DFT results

r²SCAN predicts that a neutral Rh vacancy in Rh2Cu (P-3m1) (27-atom cell) has a D(E) averaged from about 0.4 eV below to about 0.4 eV above E_F of 1.180 states/eV per atom.

HSE06 gives neutral Ge on the Si site (Ge_Si) (next to 1 Ge and 3 Sn) in Sn2GeSi (Pm, no. 6) (24-atom host supercell) a D(E) averaged from about 0.4 eV below to about 0.4 eV above E_F of 0.043 states/eV per atom.

HISS predicts that Cu substituting for Rh in NbRh3 (Pm-3m) (4.17% Cu) has a D(E) averaged from about 0.4 eV below to about 0.4 eV above E_F of 0.395 states/eV per atom.

r²SCAN predicts that PbCd4Te5 (I4/m) has a D(E) averaged from about 0.4 eV below to about 0.4 eV above E_F of 0.225 states/eV per atom.

HSE06 predicts that Cd replacing Zn (Cd_Zn) (site 2 of 3) in intermetallic Y2AgZn4Al3 (C222, no. 21) (1 in every 12 substituted) (remark: doubtful) has a D(E) averaged from about 0.4 eV below to about 0.4 eV above E_F of 0.310 states/eV per atom.

r²SCAN predicts that a neutral Ge interstitial (Ge_i) in barium magnesium germanide (BaMg4Ge3) (P4/mmm, no. 123) (32-atom host supercell) has a D(E) averaged from about 0.4 eV below to about 0.4 eV above E_F of 0.185 states/eV per atom.

r²SCAN predicts that Zn substituting for Ga in Sc4Pd2AuGa (R-3m) (1 in 4) has a D(E) averaged from about 0.4 eV below to about 0.4 eV above E_F of 0.654 states/eV per atom.

TM gives neutral Sb on the Sr site (Sb_Sr) in strontium palladium platinum antimonide (Sr2PdPt3Sb4) (P-4m2, no. 115) (30-atom host supercell) a D(E) averaged from about 0.4 eV below to about 0.4 eV above E_F of 0.435 states/eV per atom.

r²SCAN+D3(BJ) gives Pt5Se9Te (Cm, no. 8) a D(E) averaged from about 0.4 eV below to about 0.4 eV above E_F of 0.252 states/eV per atom.

r²SCAN predicts that a neutral missing Ir atom (v_Ir) (next to 12 Ir) in intermetallic Ir3Pt (P4/mmm, no. 123) (48-atom host supercell) has a D(E) averaged from about 0.4 eV below to about 0.4 eV above E_F of 1.047 states/eV per atom.

r²SCAN predicts that a neutral Sn interstitial (Sn_i) in intermetallic Rh2ZnSn4 (R-3m, no. 166) (28-atom host supercell) has a D(E) averaged from about 0.4 eV below to about 0.4 eV above E_F of 0.372 states/eV per atom.

r²SCAN predicts that Ga replacing Zn (Ga_Zn) (next to 4 Ru and 8 Zn) in intermetallic RuAg2Zn5 (C2/m, no. 12) (1 in every 20 substituted) (remark: doubtful: the average over energy may be far from the value at the Fermi level itself, and can even change the other way) has a D(E) averaged from about 0.4 eV below to about 0.4 eV above E_F of 0.351 states/eV per atom.

HSE06 gives O replacing C (O_C) (site 1 of 2) in Ti5C3P2 (R-3m, no. 166) (1 in every 12 substituted) a D(E) averaged from about 0.4 eV below to about 0.4 eV above E_F of 0.302 states/eV per atom.

optPBE-vdW gives hafnium titanium niobium nitride (HfTi2NbN4) (P4mm, no. 99) a D(E) averaged from about 0.4 eV below to about 0.4 eV above E_F of 0.424 states/eV per atom.

LDA gives a neutral Zr-on-Ni antisite in ZrNiGe2 (P4/nmm) (32-atom cell) a D(E) averaged from about 0.4 eV below to about 0.4 eV above E_F of 0.541 states/eV per atom.

HSE06 predicts that Hg substituting for Al (3-fold site) in Ga2Al2N3P (R3m) (1 in 8) has a D(E) averaged from about 0.4 eV below to about 0.4 eV above E_F of 0.040 states/eV per atom.

r²SCAN predicts that a neutral Au vacancy (next to 3 Ag and 9 Au) in Au5Ag2 (P-1) (28-atom cell) has a D(E) averaged from about 0.4 eV below to about 0.4 eV above E_F of 0.259 states/eV per atom.

HSE06 gives VW2CN2 (P-6m2) a D(E) averaged from about 0.4 eV below to about 0.4 eV above E_F of 0.294 states/eV per atom.

LDA predicts that In replacing Al (In_Al) (12-fold site) in intermetallic UFe4Al8 (C2/m, no. 12) (1 in every 16 substituted) has a D(E) averaged from about 0.4 eV below to about 0.4 eV above E_F of 1.073 states/eV per atom, a DOS spin polarization near E_F of 21.57 %, a total spin magnetic moment of the cell of 12.15 μ_B and a largest atomic spin magnetic moment of 1.253 μ_B.

LDA gives Pt replacing Pd (Pt_Pd) (12-fold site) in intermetallic Pd5Al2 (C2/c, no. 15) (1 in every 20 substituted) a D(E) averaged from about 0.4 eV below to about 0.4 eV above E_F of 0.371 states/eV per atom.

r²SCAN gives Se replacing Bi (Se_Bi) (8-fold site) in ruthenium bismuth oxide (RuBi2O6) (C2/m, no. 12) (1 in every 8 substituted) a D(E) averaged from about 0.4 eV below to about 0.4 eV above E_F of 0.367 states/eV per atom.

PBEsol predicts that a neutral missing Al atom (v_Al) (site 2 of 2) in intermetallic TiRu5Al4 (P4/mmm, no. 123) (40-atom host supercell) has a D(E) averaged from about 0.4 eV below to about 0.4 eV above E_F of 0.766 states/eV per atom.

OFR2 gives intermetallic TaRuCu2 (I4/mmm, no. 139) a D(E) averaged from about 0.4 eV below to about 0.4 eV above E_F of 0.379 states/eV per atom.

OFR2 predicts that intermetallic TaW5Mo6 (Immm, no. 71) has a D(E) averaged from about 0.4 eV below to about 0.4 eV above E_F of 0.483 states/eV per atom.

HISS gives a neutral S vacancy (site 2 of 4) in NbW2MoS8 (Imm2) (24-atom cell) a D(E) averaged from about 0.4 eV below to about 0.4 eV above E_F of 0.096 states/eV per atom.

LDA predicts that Ta replacing Zr (Ta_Zr) (site 1 of 2) in intermetallic HfZr6In (P-6m2, no. 187) (doped with 8.33% tantalum) has a D(E) averaged from about 0.4 eV below to about 0.4 eV above E_F of 1.059 states/eV per atom.

HSEsol gives intermetallic Cu4In3Sn3Bi2 (Cm, no. 8) a D(E) averaged from about 0.4 eV below to about 0.4 eV above E_F of 0.323 states/eV per atom.

r²SCAN predicts that Al replacing Ge (Al_Ge) in scandium rhodium germanide (Sc4Rh7Ge6) (Im-3m, no. 229) (1 in every 12 substituted) has a D(E) averaged from about 0.4 eV below to about 0.4 eV above E_F of 0.422 states/eV per atom.

LDA predicts that Cl substituting for Te (site 1 of 2) in La4AsTe3 (I4/mmm) (16.7% Cl) has a D(E) averaged from about 0.4 eV below to about 0.4 eV above E_F of 0.692 states/eV per atom.

r²SCAN predicts that W replacing Ni (W_Ni) in NiAl2O4 (nickel aluminum oxide) (I41/amd, no. 141) (1 in every 4 substituted) has a D(E) averaged from about 0.4 eV below to about 0.4 eV above E_F of 0.229 states/eV per atom, a DOS spin polarization near E_F of -88.88 %, a total spin magnetic moment of the cell of 2 μ_B and a largest atomic spin magnetic moment of 1.683 μ_B.

rev-vdW-DF2 gives barium arsenide (Ba4As) (Pm-3m, no. 221) a D(E) averaged from about 0.4 eV below to about 0.4 eV above E_F of 1.145 states/eV per atom, a Hill-averaged shear modulus G_H of 7.67 GPa, a Young's modulus (Voigt–Reuss–Hill average) of 20.00 GPa, an elastic stiffness constant C11 of 38.61 GPa, an elastic stiffness constant C12 of 6.23 GPa and an elastic stiffness constant C44 of 4.41 GPa.

HSE06 gives a neutral Si-on-Ni antisite (4-fold site) in LaNi2Si2 (P4/nmm) (30-atom cell) a D(E) averaged from about 0.4 eV below to about 0.4 eV above E_F of 0.375 states/eV per atom.